formula & system & theory & remark & oxygen-17 quadrupolar coupling C_Q [MHz] \\
\hline
amorphous InGaZnO4 (cooled at 270 K/ps) & O atom (bonded to 1 In, 1 Ga and 1 Zn at 1.82 to 2.04 Å), defect-free, quenched sample 6 & HSE06 on r2SCAN geometries & such values missed their lab check; a learned potential made the glass & 5.48 \\